Calculated properties

DFT (r2SCAN) predicts that Ca7Ge3N2 (space group Cmmm, No. 65) has an elastic constant (C44) of 37.5 GPa, an elastic constant (C55) of 43.2 GPa and an elastic constant (C66) of 31.5 GPa. DFT (r2SCAN) predicts that Nb4GeC2N (space group P-6m2, No. 187) has a mean interband ε2 from 800 to 2500 nm of 39.